DFT results

According to HSE06-D3(BJ)//r2SCAN+rVV10, the reaction O-SiH2(NEt2)* + H2O → O-SiH(NEt2)(OH)* + H2 (co-reactant's ligand exchange; following O-H* + SiH2(NEt2)2 → O-SiH2(NEt2)* + HNEt2; the grafted Si is bonded to one O of the surface) on (101) face of α-cristobalite (SiO2) bearing 4.9 single silanols (≡Si–OH) per square nanometre (calculated in a cell of 1.63 square nanometers) (remark: not checked against measurements) has a pre-reaction adsorption energy (negative = energetically favorable) of -0.73 eV, a reaction energy from separated reactants to separated products of -1.00 eV, an overall reaction energy at the most favourable site found (isolated reactants → isolated products) of -1.13 eV and a net energy change for adsorption plus surface reaction, starting from separated reactants and excluding product desorption of -0.56 eV.

According to HSE06-D3(BJ)//r2SCAN+rVV10 with a ωB97M-V cluster correction, the reaction B(CH3)3(g) → B(CH3)2* + CH3* (dissociative adsorption) at the two atoms of one dimer (bare Si and bare Si) on otherwise passivated Si(001)-(2×1):Cl surface (calculated in a cell of 2.36 square nanometers) (remark: not checked against measurements) has a pre-reaction adsorption energy (negative = energetically favorable) of -0.46 eV and a ΔE_rxn (separated reactants → product) of -2.30 eV.

According to rev-vdW-DF2//r2SCAN+rVV10, the reaction H2O(g) → OH* + H* (dissociative adsorption; OH goes to the Ga atom and H to the P atom) at the two atoms of one dimer (bare Ga and bare P) on clean GaP(001)-2×4 mixed-dimer model (calculated in a cell of 2.36 square nanometers) (remark: not checked against measurements) has a pre-reaction adsorption energy (negative = energetically favorable) of -0.47 eV and a ΔE_rxn (separated reactants → product) of -0.68 eV.

According to rev-vdW-DF2//r2SCAN+rVV10, the etch step Br2(g) → Br (on a further Ge) + Br (on the site's own Ge), with the surface's Ge-Ge and Ge-Ge (the named bond) parted, and Ge-H formed (the first reaction of Br2 near the Ge-Ge back bond of (*Ge)3GeH) on (111)-oriented germanium in which every top surface atom carries one H atom (computational cell spanning 1.25 nm² in the surface plane) (remark: not checked against measurements) has an energy of adsorption before reaction (negative = favourable) of -0.46 eV and a reaction energy ΔE_r (product relative to isolated reactants) of -0.66 eV.

According to ωB97M-V//r2SCAN+rVV10, the reaction O-H* + Ni(acac)2 → O-Ni(acac)* + Hacac (first ligand exchange) on hydroxylated α-Al2O3(0001), with 15.3 bridging OH per nm² (1.37 nm² cell) (remark: not checked against measurements; a structure isn't fully relaxed) has a ΔE_ads before reaction (negative if bound) of -1.79 eV.

According to RPBE//r2SCAN+rVV10, the reaction Cr(CO)6 → Cr(CO)5* + CO (neutral ligand's displacement) on β-Si3N4(0001), surface coverage 6.0 NH2 nm⁻² and 6.0 NH nm⁻² (cell cross-section 1.50 nm² parallel to the surface) (remark: not checked against measurements) has a ΔE_ads before reaction (negative if bound) of 0.27 eV, a reaction energy from separated reactants to separated products of 1.16 eV, an E_rxn with the gaseous product still adsorbed, relative to the separated reactants of 1.59 eV and an E_des (product) of -0.43 eV.

At the RPBE//r2SCAN+rVV10 level, the etch step CHF3(g) → CF2 (on 1 C and 1 Si) + F (on 1 Si) + H (on 1 C) (CHF3 breaking its C-F bond) on bare (11-20) face of 4H-SiC (simulation cell with a 1.07 nm² cross-section parallel to the surface) (remark: not checked against measurements) shows an adsorption energy of the reactant in the initial state, negative when bound of 0.16 eV and a ΔE from the separated reactants to the product of -2.22 eV.

At the r2SCAN+rVV10 level, the reaction Si2H6(g) → SiH3* + SiH3* (dissociative adsorption; SiH3 goes to the Ga atom and SiH3 to the As atom) at a threefold atom at the trench's edge and the dimer atom that it bears (bare Ga and bare As) on clean GaAs(001) β2(2×4) (cell cross-section 2.55 nm² parallel to the surface) (remark: not checked against measurements) shows a ΔE_ads before reaction (negative if bound) of -0.59 eV and a ΔE_rxn from the separated reactants to the product of -1.12 eV.